Computed values

Cd₇S₂Se₂Te₃ (R3m)
functional: SG4
volume: 29.7 Å^3/atom